First-principles data

At the r2SCAN meta-GGA level, tetragonal Cu17ZnP9 (211) (space group I-4m2, #119) shows a surface energy per unit area of 0.95 J/m².

At the a hydrogen-like model (on r²SCAN's band mass) level, an interstitial H atom in rhombohedral Be4GeSi2BC3N (space group R3m, #160) (remark: a hydrogen-like estimate) shows an EA − EV of 0.03 eV and a deepest defect transition level, from the nearer of the VBM and CBM of 0.03 eV.

According to r2SCAN meta-GGA, cubic TlBa2NbO6 (space group Fm-3m, #225) (remark: no self-trapped carrier was found) has a stabilization energy due to electron self-trapping of 0.00 eV.

According to HSE06 hybrid DFT, triclinic Gd4LuSc3O12 (space group P-1, #2) has a calculated E_gap of 5.47 eV.

At the G0W0 from r²SCAN (with r²SCAN's spin-orbit coupling added) level, monoclinic La4Pd2ThTe8 (space group P2, #3) shows a calculated min. direct gap (G0W0, incl. SOC) of 1.48 eV and a lowest direct bandgap relative to the fundamental bandgap (one-shot GW with spin-orbit interaction) of 0.00 eV.

At the r2SCAN meta-GGA level, the (001) surface of Co2NiSn3 (space group Cmmm) shows a surface energy per unit area of 1.01 J/m².

At the r2SCAN meta-GGA level, orthorhombic TaNb2MoIr2Pt6 (space group Pmm2, #25) shows a volume of 15.4 Å3/atom.

According to r²SCAN+rVV10, hexagonal K2Ag (11-21) (space group P6_3/mmc, #194) has a surface energy per unit area of 0.01 J/m².